first transition state in the aqueous oxidation of the Ga-P bond of GaCl2(H2O)-PH2 (a cluster model of GaP) by Br2, 3 further explicit waters, etchant at 1 mol/L, multistep oxidation; at this point: P-Br forms and Br-Br breaks by ωB97M-V/SMD//B3LYP-D4 => Wiberg bond index (WBI) for the Ga-P bond to the departing group 0.88, IAO net charge q(Ga) of the central atom 0.78 e, IAO atomic charge on the departing P atom -0.14 e
third transition state in the aqueous cleavage of the Ga-P bond of Ga(OH)2(H2O)-PH2 (a cluster model of GaP) by acetic acid, 3 further explicit waters, etchant at 1 mol/L, a path on which the metal first binds the new group; at this point: Ga-P breaks by ωB97M-V/SMD//B3LYP-D4 => Wiberg bond index (WBI) for the Ga-P bond to the departing group 0.21, IAO net charge q(Ga) of the central atom 1.30 e, IAO atomic charge on the departing P atom 0.12 e
first transition structure for hydrolytic scission of the Ga-P bond of Ga(OH)₂(H₂O)-PH₂, a molecular model of GaP, in water, 2 further explicit waters, in pure water, hydrolysis; at this point: H transfer by ωB97M-V/SMD//B3LYP-D4 => Wiberg bond index (WBI) for the Ga-P bond to the departing group 0.74, IAO net charge q(Ga) of the central atom 1.18 e, IAO atomic charge on the departing P atom -0.01 e
1st intermediate of aq. Ga-P cleavage by HF (Ga(OH)₂(H₂O)-PH₂, cluster model for GaP), 3 further explicit waters, etchant at 1 mol/L, a path on which the metal first binds the new group; at this point: with the bond whole and a new group other than water on the metal by ωB97M-V/SMD//B3LYP-D4 => Wiberg bond index (WBI) for the Ga-P bond to the departing group 0.96, IAO net charge q(Ga) of the central atom 1.15 e, IAO atomic charge on the departing P atom -0.21 e, Wiberg bond index (WBI) for the new Ga-F bond 0.56
third intermediate in the aqueous oxidation of the Ga-P bond of GaCl2(H2O)-PH2 (a cluster model of GaP) by H2O2, 3 further explicit waters, etchant at 1 mol/L, multistep oxidation; at this point: with the bond whole and a new group other than water on the metal after the oxidant has split by ωB97M-V/SMD//B3LYP-D4 => Wiberg bond index (WBI) for the Ga-P bond to the departing group 0.68, IAO net charge q(Ga) of the central atom 0.85 e, IAO atomic charge on the departing P atom 0.84 e
the first transition state in the aqueous cleavage of the Ga-P bond of Ga(OH)2(H2O)-PH2 (a cluster model of GaP) by HF, 3 further explicit waters, etchant at 1 mol/L, a path on which the metal first binds the new group; at this point: Ga-F forms, Ga-O breaks and 3 H transfers by ωB97M-V/SMD//B3LYP-D4 => Wiberg bond index (WBI) for the Ga-P bond to the departing group 0.93, IAO net charge q(Ga) of the central atom 1.07 e, IAO atomic charge on the departing P atom -0.23 e, Wiberg bond order (WBO) of the forming gallium–fluorine bond 0.20
first transition state of Ga-P bond breaking in the wet etching of GaP by aqueous OH⁻ (cluster model Ga(OH)₂(H₂O)-PH₂), 1 further explicit water, etchant at 1 mol/L, hydrolysis; at this point: Ga-O forms and Ga-P breaks by ωB97M-V/SMD//B3LYP-D4 => Wiberg bond index (WBI) for the Ga-P bond to the departing group 0.24, IAO net charge q(Ga) of the central atom 1.27 e, IAO atomic charge on the departing P atom -0.65 e, Wiberg bond order (WBO) of the forming gallium–oxygen bond 0.38
the first intermediate in the aqueous oxidation of the Ga-P bond of Ga(OH)2(H2O)-PH2 (a cluster model of GaP) by H2O2, 3 further explicit waters, etchant at 1 mol/L, multistep oxidation; at this point: with the bond whole and no new group other than water on the metal after the oxidant has split by ωB97M-V/SMD//B3LYP-D4 => Wiberg bond index (WBI) for the Ga-P bond to the departing group 0.67, IAO net charge q(Ga) of the central atom 1.18 e, IAO atomic charge on the departing P atom 0.84 e
aqueous-phase Ga(OH)₂(H₂O)-PH₂, prior to attack on the bond marked by the dash by ωB97M-V/SMD//B3LYP-D4 => Wiberg bond index (WBI) for the Ga-P bond to the departing group 0.93, IAO net charge q(Ga) of the central atom 1.12 e, IAO atomic charge on the departing P atom -0.23 e, HOMO level -9.185 eV, lowest unoccupied MO energy (orbital may be spatially diffuse) 0.520 eV
the first transition state in the aqueous cleavage of the Ga-P bond of Ga(OH)2(H2O)-PH2 (a cluster model of GaP) by acid hydrolysis with H3O⁺, 2 further explicit waters, etchant at 1 mol/L, hydrolysis; at this point: 3 H transfers by ωB97M-V/SMD//B3LYP-D4 => Wiberg bond index (WBI) for the Ga-P bond to the departing group 0.81, IAO net charge q(Ga) of the central atom 1.20 e, IAO atomic charge on the departing P atom 0.02 e
intermediate in the aqueous cleavage of the Ga-P bond of Ga(OH)2(H2O)-PH2 (a cluster model of GaP) by water, 6 further explicit waters, in pure water, hydrolysis; at this point: with the bond whole and no new group other than water on the metal by ωB97M-V/SMD//B3LYP-D4 => Wiberg bond index (WBI) for the Ga-P bond to the departing group 0.68, IAO net charge q(Ga) of the central atom 1.19 e, IAO atomic charge on the departing P atom 0.32 e
second transition state in the aqueous cleavage of the Ga-P bond of Ga(OH)2(H2O)-PH2 (a cluster model of GaP) by acid hydrolysis with H3O⁺, 3 further explicit waters, etchant at 1 mol/L, hydrolysis; at this point: Ga-P breaks by ωB97M-V/SMD//B3LYP-D4 => Wiberg bond index (WBI) for the Ga-P bond to the departing group 0.16, IAO net charge q(Ga) of the central atom 1.37 e, IAO atomic charge on the departing P atom 0.10 e
third TS of the aqueous GaCl₂(H₂O)-PH₂ + H₃PO₄ reaction (Ga-P bond-breaking pathway, cluster model of GaP), 3 further explicit waters, etchant at 1 mol/L, a path on which the metal first binds the new group; at this point: Ga-P breaks by ωB97M-V/SMD//B3LYP-D4 => Wiberg bond index (WBI) for the Ga-P bond to the departing group 0.24, IAO net charge q(Ga) of the central atom 0.98 e, IAO atomic charge on the departing P atom 0.14 e
intermediate in the aqueous cleavage of the Ga-P bond of Ga(OH)2(H2O)-PH2 (a cluster model of GaP) by acid hydrolysis with H3O⁺, no further explicit waters, etchant at 1 mol/L, hydrolysis; at this point: with the bond whole and no new group other than water on the metal by ωB97M-V/SMD//B3LYP-D4 => Wiberg bond index (WBI) for the Ga-P bond to the departing group 0.69, IAO net charge q(Ga) of the central atom 1.26 e, IAO atomic charge on the departing P atom 0.32 e
third TS of the aqueous Ga(OH)₂(H₂O)-PH₂ + HF reaction (Ga-P bond-breaking pathway, cluster model of GaP), no further explicit waters, etchant at 1 mol/L, a path on which the metal first binds the new group; at this point: Ga-P breaks by ωB97M-V/SMD//B3LYP-D4 => Wiberg bond index (WBI) for the Ga-P bond to the departing group 0.47, IAO net charge q(Ga) of the central atom 1.27 e, IAO atomic charge on the departing P atom 0.24 e
third intermediate in the aqueous oxidation of the Ga-P bond of Ga(OH)2(H2O)-PH2 (a cluster model of GaP) by Cl2, 3 further explicit waters, etchant at 1 mol/L, multistep oxidation; at this point: with the bond whole and a new group other than water on the metal after the oxidant has split by ωB97M-V/SMD//B3LYP-D4 => Wiberg bond index (WBI) for the Ga-P bond to the departing group 0.56, IAO net charge q(Ga) of the central atom 1.09 e, IAO atomic charge on the departing P atom 0.50 e, Wiberg bond index (WBI) for the new Ga-Cl bond 0.52
fourth intermediate in the aqueous oxidation of the Ga-P bond of Ga(OH)2(H2O)-PH2 (a cluster model of GaP) by H2O2 with H3O⁺, 3 further explicit waters, etchant at 1 mol/L, its parts already together, multistep oxidation; at this point: with the bond whole and a new group other than water on the metal after the oxidant has split by ωB97M-V/SMD//B3LYP-D4 => Wiberg bond index (WBI) for the Ga-P bond to the departing group 0.71, IAO net charge q(Ga) of the central atom 1.21 e, IAO atomic charge on the departing P atom 0.86 e
the second transition state in the aqueous cleavage of the Ga-P bond of GaCl2(H2O)-PH2 (a cluster model of GaP) by water, 3 further explicit waters, in pure water, hydrolysis; at this point: Ga-P breaks by ωB97M-V/SMD//B3LYP-D4 => Wiberg bond index (WBI) for the Ga-P bond to the departing group 0.27, IAO net charge q(Ga) of the central atom 0.96 e, IAO atomic charge on the departing P atom 0.14 e
TS2 for aqueous Ga–P hydrolysis of Ga(OH)₂(H₂O)-PH₂ (GaP cluster model) by H2O, no further explicit waters, etchant at 1 mol/L, hydrolysis; at this point: Ga-P breaks by ωB97M-V/SMD//B3LYP-D4 => Wiberg bond index (WBI) for the Ga-P bond to the departing group 0.23, IAO net charge q(Ga) of the central atom 1.29 e, IAO atomic charge on the departing P atom 0.13 e